First-principles data

Crystal  Symmetry  Functional  Enthalpy of mixing ΔH_mix from the R3 end members CdZnSn₂O₆ and CdZnGe₂O₆ [meV atom⁻¹]
rhombohedral CdZnSnGeO₆  R3, rhombohedral  PBE  15.72